* ZrGeTeSe3 in Cmc2_1, #36: r2SCAN+rVV10 volume 25.8 Å³/atom
* In4Pd4Ba3 in Immm, #71: r²SCAN mean Bader basin volume (Ba) 26.0 Å³, mean Bader basin volume (Pd) 26.9 Å³, mean Bader basin volume (In) 24.2 Å³
* MgIn8Ga6 in R-3: r²SCAN nearest neighbours (In–Ga) 2.79 Å, nearest neighbours (Mg–Ga) 2.96 Å
* Pt3Co2Fe2 in Cmmm, #65: r²SCAN mean Bader basin volume (Fe) 10.3 Å³, mean Bader basin volume (Co) 10.1 Å³, mean Bader basin volume (Pt) 17.5 Å³